## amorphous InGaZnO4 (cooled at 3 K/ps), O atom (bonded to 2 In and 1 Ga; 3.22 Å from the defect) at interstitial H (charge -1; as H on metal; nearest metals Ga at 1.6 Å, Zn at 2.0 Å, Ga at 2.7 Å, Ga at 2.8 Å and Zn at 3.0 Å)
LAK on r2SCAN geometries results
remark: such values missed their lab check; a learned potential made the glass; usually not the lowest form at this charge
nuclear quadrupole coupling constant C_Q of ¹⁷O: 4.43 MHz